Calculated properties

compound	space group	system	theory	remark	valence band maximum below the vacuum level [eV]
LiAlGeS4	I-4	(110) surface	r²SCAN+rVV10	-	6.8
strontium orthostannate(001) surface	P4<sub>2</sub>/ncm	-	r2SCAN	-	4.4
Ca<sub>2</sub>Ga<sub>2</sub>GeO<sub>7</sub>(10-2) surface	P2<sub>1</sub>	-	r2SCAN	-	6.2
pseudobrookite O<sub>5</sub>Sc<sub>2</sub>Ti(110) surface	-	-	r2SCAN	-	6.4
SrCaLaBiO6	Pc	(010) surface	r2SCAN	-	5.8
Mg<sub>8</sub>N<sub>6</sub>Zn(031) surface	C222	-	r2SCAN	-	3.2
CaAl2Si2-type BaCd2As2	P-3m1	(10-11) surface	r2SCAN	-	3.8
sodium tetratellurite(010) surface	P-1	-	r2SCAN	-	6.3
AsBiMg<sub>2</sub>O<sub>6</sub>(130) surface	Cmcm	-	r2SCAN	-	5.9
K<sub>2</sub>O<sub>8</sub>Pt<sub>3</sub>(100) surface	C2/m	-	r2SCAN	-	2.9
N<sub>6</sub>ScTa<sub>3</sub>(10-2) surface	P2<sub>1</sub>/m	-	r2SCAN	-	5.3
holmium orthophosphate(110) surface	P2<sub>1</sub>/c	-	r2SCAN	4f levels left out	7.5